DFT results

[HSE06 on r2SCAN geometries] low-density amorphous structure of InGaZnO4 at 5.24 grams per cubic centimetre, O atom (of a hydroxyl; neighbours Zn at 1.96 Å (which has 3 O), Zn at 2.16 Å (5 O), In at 2.22 Å (3 O); H at 0.984 Å; 0.98 Å from the defect) at interstitial H (charge -1; as a hydroxyl; nearest metals Zn at 2.3 Å, Zn at 2.6 Å, In at 2.9 Å, In at 3.0 Å and In at 3.3 Å) (remark: such values missed their lab check; a learned potential made the glass; metals trap two of the electrons, and in HSE06 such forms are almost never as stable as charge +1): nuclear quadrupole coupling constant C_Q of ¹⁷O = -4.93 MHz, electric-field-gradient (EFG) asymmetry η = 0.39